{"formula": "breithauptite (NiSb)", "case": "r²SCAN geometry", "xc": "HSE06", "Sharvin conductance per unit area through the (0001) plane [×10¹⁵ S/m²]": 0.753, "Sharvin conductance per unit area through the (101̄0) plane [×10¹⁵ S/m²]": 0.723, "Sharvin conductance per unit area through the (112̄0) plane [×10¹⁵ S/m²]": 0.735, "Sharvin conductance per unit area through the (101̄1) plane [×10¹⁵ S/m²]": 0.706}
{"formula": "amorphous phase of InGaZnO₄ (3 K/ps quench)", "case": "Ga atom (bonded to 4 O at 1.83 to 1.87 Å), defect-free quenched configuration #2", "xc": "r²SCAN", "remark": "such values missed their lab check; a learned potential made the glass", "nuclear quadrupole coupling constant C_Q of ⁷¹Ga [MHz]": 9.8, "electric field gradient asymmetry parameter": 0.65}
{"formula": "S in place of one Al atom 2.3 Å below the Al-terminated θ-CuAl2(001) surface", "case": "S relaxes off the site", "xc": "r2SCAN+rVV10 on rescaled rev-vdW-DF2 geometries", "remark": "the same calculation in rev-vdW-DF2 missed its lab check on pure metals; metastable, as the impurity lies over 1 eV lower away from the site", "substitution energy of S for Al (S referenced to gas-phase H₂S minus H₂, Al to solid Al) [eV]": 0.81, "segregation energy relative to the equivalent site 4.7 Å below the surface (negative if this site is favored) [eV]": 0.10}
{"formula": "second intermediate species formed as H₃PO₄ splits the boron–oxygen bond of B(OH)₂-OB(OH)₂ (a cluster mimicking B₂O₃) in aqueous solution", "case": "3 further explicit waters, etchant at 1 mol/L, associative path; at this point: adduct", "xc": "B3LYP-D4/C-PCM", "r(B–O_leaving) [Å]": 1.633}
{"formula": "P–O bond cleavage in PO(OH)₂-OSi(OH)₃ (a cluster model of phosphosilicate glass) by HF in aqueous solution", "case": "extra explicit waters: 3, etchant: 1 M, mechanism: associative", "xc": "ωB97M-V/SMD//B3LYP-D4", "remark": "this method missed its lab check", "reactant complex (RC) electronic energy relative to infinitely separated reactants [kJ/mol]": -64.2, "relative electronic energy of TS1 (P–F formation and H transfer, separated reactants set to zero) [kJ/mol]": 5.6, "electronic energy of INT (adduct) relative to infinitely separated reactants [kJ/mol]": -13.0, "second-transition-state electronic energy ΔE measured from the isolated reactants (P–O bond scission accompanied by 2 H transfers) [kJ/mol]": 35.8, "E_elec(PC) rel. to isolated reactants [kJ/mol]": -67.6}
{"formula": "dissociative ionization of gaseous Mo(CO)₂(PF₃) by electron impact to give Mo(CO)₂ + PF₃⁺ + 2 e⁻", "xc": "r2SCAN-D4//ωB97X-D3(BJ)", "remark": "not checked against measurements; a ground state's spin is unsure", "thermochemical threshold at 0 K [eV]": 13.55}
{"formula": "unsupported (201) nanosheet comprising 3 cationic layers of antipolar Pbca-ZrO₂", "case": "clean slab, indexed to a 10.1 × 5.3 × 5.1 Å bulk cell", "xc": "HSE06 on r2SCAN+rVV10 geometries", "remark": "not checked against measurements", "bulk energy of the parent phase with respect to monoclinic P21/c bulk [meV per cation]": 55.1}
{"formula": "monolayer GaS on a polar monolayer of α-In2Se3", "case": "2×2 on √3×√3 cells, rotated by 30°, the polar layer strained to fit, as the polar layer's dipole switches from away from GaS to toward it", "xc": "r2SCAN+rVV10", "remark": "not checked against measurements", "energy difference per unit area (final minus initial) [meV/Å²]": 0.48, "change in electrostatic potential difference (top vacuum minus bottom vacuum) [V]": 2.555, "shift of the GaS conduction band minimum relative to that of the polar layer [eV]": -1.275, "change in the average electrostatic potential at the GaS atoms relative to that at the polar-layer atoms [V]": 1.252}
{"formula": "[Pb(HO₂)₃]− in water", "case": "distorted trigonal pyramidal, singlet, ligand bound by 3 O, protonated at O ×3; ligand, in any protonation state: peroxide", "xc": "ωB97M-V/SMD//B3LYP-D4 with no outer waters", "HOMO eigenvalue [eV]": -8.880, "LUMO eigenvalue (state may have diffuse character) [eV]": 0.718, "implicit-solvent free energy of solvation [kJ/mol]": -337.5, "dipole moment (origin at the center of mass) [D]": 15.42}
{"formula": "the reaction NH3* → NH2* + H* on Ru(0001) precovered with 1.3 (Cp) per nm²", "case": "1.59 nm² cell", "xc": "optB88-vdW//rev-vdW-DF2", "remark": "the same calculation in rev-vdW-DF2 missed its lab check on clean surfaces' barriers", "reaction barrier measured from the adsorbed reactant [eV]": 1.21, "activation energy of the reverse reaction from the separately adsorbed products [eV]": 1.44}
{"formula": "freestanding (011)-oriented Hf₀.₅Zr₀.₅O₂ thin film 4 cation layers thick, cut from the ferroelectric orthorhombic Pca2_1 phase", "case": "polar axis c, Hf and Zr in alternate planes, 1×2 cell, with 1 × (O²⁻ added on the positive face and O²⁻ taken off on the negative face) per 75 Å² cell, faces named by its polarization as cut", "xc": "r2SCAN+rVV10", "remark": "not checked against measurements; the film left that phase as it relaxed, and what it became depends on the search", "eff. coordination no., cation layer 1 from the positive-polarization side": 5.7, "eff. coordination no., cation layer 2 from the positive-polarization side": 6.2, "eff. coordination no., cation layer 3 from the positive-polarization side": 6.0, "eff. coordination no., cation layer 4 from the positive-polarization side": 5.1}
{"formula": "gas-phase reaction GaMe2(NiPr2) → GaHMe2 + iPrN=CMe2", "xc": "ωB97M-V//PBE0-D3(BJ)", "remark": "not checked against measurements", "one-step enthalpy of the transition state relative to the reactants at 298 K [kJ/mol]": 136.3, "activation Gibbs energy ΔG‡ at 298 K and 1 bar for a single step [kJ/mol]": 140, "activation Gibbs energy ΔG‡ at 500 K and 1 bar for a single step [kJ/mol]": 141, "activation Gibbs energy ΔG‡ at 700 K and 1 bar for a single step [kJ/mol]": 141}
{"formula": "oxygen interstitial (O_i) in amorphous In-Zn oxide with In:Zn = 1:2", "case": "at a site where it rests at charge 0 as a peroxide ion, with O bonded to Zn at 1.97 Å, In at 2.09 Å, and O bonded to Zn at 2.06 Å, Zn at 2.12 Å, Zn at 2.18 Å", "xc": "DD-PBE0", "remark": "a learned potential made the glass; not checked against measurements, and a related check on crystals missed; a single hole may be bound too weakly; one site in one model; a lower form of another sort isn't counted", "correlation energy U including structural relaxation [eV]": -0.59}
{"formula": "the gas-phase oxygen transfer OsO4 + CO → OsO3 + CO2", "xc": "ωB97X-D3(BJ)", "remark": "spin-contaminated", "singlet TS entropy relative to isolated reactants (T = 298 K, p = 1 bar) [J/(mol K)]": -122.1, "zero-point energy of the singlet transition state relative to the separated reactants [kJ/mol]": 0.4}
{"formula": "bare cobalt(0001)", "case": "reaction [C6H5N]H* + MoO2Cl2 → [C6H5N]MoO2Cl* + HCl at a full inhibitor layer of aniline (bound by aniline → C6H6N* + ½ H2; 2.0 per nm²), surface cell area 1.47 nm²", "xc": "rev-vdW-DF2//r2SCAN+rVV10", "remark": "not checked against measurements; from a constrained structure, not a true saddle", "transition-state energy relative to the separated reactants [eV]": -0.59, "activation barrier from the adsorbed state [eV]": 0.76}
{"formula": "adsorbed MoBr₂ on Si-terminated tetragonal MoSi₂(112)", "xc": "rev-vdW-DF2", "net charge of the adsorbed species by Bader analysis [e]": -0.76, "work-function difference between the surface with and without the adsorbate, one adsorbate per 1.24 nm² [eV]": 0.22, "highest adsorbate normal-mode frequency (harmonic approximation) [1/cm]": 254}
{"formula": "Ge", "sg": "P6₃/mmc", "case": "(0001) I2 intrinsic stacking fault, periodic images 53 Å apart", "xc": "HSE06 on r2SCAN geometries", "calculated energy gap E_g of the pristine crystal (no fault) [eV]": 0.397}
{"formula": "Heusler Cu₂TiAl", "xc": "HSE06", "remark": "not checked against measurements", "Sharvin conductance per unit area through the (001) plane [×10¹⁵ S/m²]": 0.601, "Sharvin conductance per unit area through the (110) plane [×10¹⁵ S/m²]": 0.643, "Sharvin conductance per unit area through the (111) plane [×10¹⁵ S/m²]": 0.687, "⟨G/A⟩ in the ballistic limit, averaged over all plane normals [×10¹⁵ S/m²]": 0.651}
{"formula": "oxidation of the Si–Si bond in the silicon cluster model Si(OH)₃-SiH₃ by HO₂⁻ in aqueous solution", "case": "3 more waters included explicitly, 1 mol dm⁻³ etchant, oxidation proceeds stepwise", "xc": "r2SCAN-D4/SMD//B3LYP-D4", "remark": "this method missed its lab check", "overall free-energy barrier ΔG‡ (25 °C, largest climb from the reactants or any earlier minimum) [kJ/mol]": 28.2, "decadic logarithm of the Eyring–Polanyi rate per bond in s⁻¹ at 25 °C with etchant at 1 mol dm⁻³": 7.9}
{"formula": "ScSi", "sg": "Cmcm", "case": "0.2 atomic percent excess silicon", "xc": "RPBE + transition-state theory with r2SCAN vibrations", "remark": "the same calculation in r2SCAN missed its lab check on diffusion in compounds; a lower path may exist", "E_a of the formula-unit net-transport diffusivity (not tracer) at 300 °C, ∥ b [eV]": 3.31, "log10 of the mass-transport (not tracer) diffusion coefficient of whole formula units in cm²/s at 100 °C along the b axis": -46.3, "log10 of the mass-transport (not tracer) diffusion coefficient of whole formula units in cm²/s at 300 °C along the b axis": -30.8, "log10 of the mass-transport (not tracer) diffusion coefficient of whole formula units in cm²/s at 400 °C along the b axis": -26.5}
{"formula": "AlMe3 adsorbed on hydroxylated α-Al2O3(0001), with 15.3 bridging OH per nm²", "case": "undissociated, 0.73 molecules/nm²", "xc": "r2SCAN+rVV10", "net charge of the adsorbed species by Bader partitioning [e]": 0.05, "shift in the local vacuum level above the surface upon adsorption [eV]": 0.74}
{"formula": "SnS-type GeSe monolayer", "case": "at -2% strain along the zigzag axis with the other axis held, uniform polarization reversal at fixed lattice, s is the path length over all atoms", "xc": "r2SCAN+rVV10", "remark": "not checked against measurements", "ferroelectric displacement of the metal ions along armchair at s = 0.17 Å [Å]": 0.50, "ferroelectric displacement of the metal ions along armchair at s = 0.37 Å [Å]": 0.36, "ferroelectric displacement of the metal ions along armchair at s = 0.58 Å [Å]": 0.20, "ferroelectric displacement of the metal ions along armchair at s = 0.88 Å [Å]": 0.02, "ferroelectric displacement of the metal ions along armchair at s = 1.13 Å [Å]": 0.00}
{"formula": "Y-doped polar orthorhombic (Pca2_1) ZrO₂ with Y on 6.25% of cation sites, compensating vacancies on 1.56% and uncompensated vacancies on 1.56% of the O sites", "case": "stress-free, single Zr₃₀Y₂O₆₂ special quasirandom structure, collective polarization reversal through the nonpolar tetragonal intermediate", "xc": "r2SCAN+rVV10", "remark": "this method missed its lab check; real films switch at far lower fields", "ideal coercive field from the steepest point of the switching energy profile, forward [MV/cm]": 7.7, "intrinsic coercive field from max. dE/dP along the path, backward switching [MV/cm]": 5.5}
{"formula": "gas-phase reaction e + MnOCl₂ → MnCl₂ + O⁺ + 2e", "xc": "B2GP-PLYP-D3(BJ)//ωB97X-D3(BJ)", "remark": "not checked against measurements; the double hybrid and the other functionals disagree; spin-contaminated", "thermochemical threshold at 0 K [eV]": 15.24}